First-principles data

With rev-vdW-DF2, we obtain for the neutral H interstitial in Au3In2Sb (space group C2/m) (supercell of 36 atoms) (remark: doubtful) a density of states within about 0.4 eV of the Fermi level of 0.375 states/eV per atom.
Calculations on a (11-20) slab of NaBeSb (space group P63/mmc) (6.2 Å thick film) with DFT-HSE06 yield a calculated smallest direct gap of 1.799 eV.
Calculations on Zr-site Hf (8-fold site) in ZrNiCuAl (space group P-6m2) (substitution level 1/8) with DFT-r2SCAN yield a density of states within about 0.4 eV of the Fermi level of 0.518 states/eV per atom.
Calculations on the (100) surface of MgMo2Si2 (space group P4/mbm) (13.2 Å film) with HSEsol yield a work function of 4.26 eV.
Calculations on Bi-site Sb in Sr4PBiO (space group I4mm) (substitution level 1/5) with r2SCAN+rVV10 (remark: doubtful: it includes the strain energy of another functional's geometry) yield a substitution energy of -0.40 eV.
Calculations on a (001) slab of Co4Ni5 (space group I4/mmm) (6.9 Å thick film) with HISS yield a calculated band gap of 0.00 eV.
Calculations on As-site Bi in CuGa3As2Se2 (space group P-4m2) (substitution level 1/8) with DFT-r2SCAN yield a substitution energy of 1.45 eV.
Calculations on the (111) surface of IrRh3 (space group Pm-3m) (8.8 Å film) with HSE12s yield a calculated band gap of 0.00 eV.
Calculations on a (001) slab of clinopyroxene NaScGe2O6 (5.3 Å thick film) with DFT-HSE06 yield a calculated band gap of 3.93 eV.
With DFT-r2SCAN, we obtain for a neutral N interstitial in La8SiSb5 (space group I-4) (28-atom cell, from the pure elements) a formation energy of -1.90 eV.
Calculations on Al2GeSe (space group I-42d) with r2SCAN+rVV10 yield an electron effective mass of 0.33 electron masses.
Calculations on Pd-site W in TiPd2 (space group I4/mmm) (substitution level 1/18) with DFT-r2SCAN yield a lattice constant a of 3.217 Å, a lattice constant c of 8.873 Å, a mean distance from the doped site to its 14 nearest neighbours of 2.890 Å and a change in volume per atom of 0.546 %.
With HISS, we obtain for a neutral Ag-on-Au antisite defect (next to 6 Ba and 1 Pd) in Ba6PdAu2Ag (space group R3) (supercell of 30 atoms) a density of states within about 0.4 eV of the Fermi level of 0.589 states/eV per atom.
With B3PW91, we obtain for N-site As in Na5MoNO4 (space group Cmcm) (substitution level 1/4) a calculated widest gap near the Fermi level of 3.260 eV and a calculated gap between filled and empty levels of 3.260 eV.
With DFT-HSE06, we obtain for the (010) surface of La6NSe3S2 (space group C2/m) (6.1 Å film) a density of states within about 0.2 eV of the Fermi level of 0.316 states/eV per atom.
With SevenNet-0 (machine-learned potential), we obtain for Hf6Zn7 (space group R-3m) a shear modulus (Hill average) of 25.88 GPa, a Young's modulus (Hill average) of 71.35 GPa, an elastic constant C11 of 146.4 GPa, an elastic constant C12 of 95.18 GPa, an elastic constant C13 of 73.10 GPa and an elastic constant C33 of 118.9 GPa.